Computed values

Crystal, Symmetry, System, Functional, Result, measured
tetragonal Pb2ZrTiO6 (PZT 50/50), "P4mm, No. 99", -1% strain applied along the [110] axis, GGA-PBE, mean transverse strain 0.950 %, -
hexagonal MoAl5, "P6322, No. 182", +2% strain applied along the [0001] axis, r²SCAN, "density of states within about 0.4 eV of the Fermi level 0.189 states/eV per atom; energy relative to the unstrained cell 5.090 meV/atom; uniaxial stress, positive in tension 5.260 GPa", -
HfWO4, Pc, +4.5% shear strain between [001] and [010], GGA-PBEsol, calculated band gap 0.00 eV, -
orthorhombic TaWO5, "Amm2, No. 38", +1.5% isotropic strain within the (100) plane, GGA-PBEsol, "density of states within about 0.2 eV of the Fermi level 0.482 states/eV per atom; energy relative to the unstrained cell 10.48 meV/atom; mean in-plane stress, positive in tension 8.318 GPa", -
monoclinic Ag5CuSn2, "Pm, No. 6", "-1.5% strain along the [001] axis, no transverse cell relaxation", PET-MAD-S 1.6 (machine-learned potential), "energy relative to the unstrained cell 1.331 meV/atom; uniaxial stress, positive in tension -1.627 GPa", -
BiInO3, Pnma, -, r²SCAN, calculated smallest direct gap 2.935 eV, -
6H-zinc sulfide, -, relaxed from P63mc polymorph 2, optB88-vdW, formation energy -0.95 eV per atom, ZnS (phase not stated): formation enthalpy -205.6 kJ/mol (298 K)
rhombohedral Mg3Al2S6, "R3, No. 146", -, r²SCAN, electron effective mass 0.33 electron masses, -